Task: estimate the PBE0@PBE result for ordered Ga0.75Al0.25N (Cm, monoclinic) ((001) plane strained biaxially by +2%).
Answer: computed band gap 3.67 eV
In the lab, Ga0.75Al0.25N (alloy) shows an optical gap of 4.2 eV (film, nanostructure, 10 K, approximate absorption edge, waveguide layer in GaN quantum dot heterostructure, photoluminescence excitation).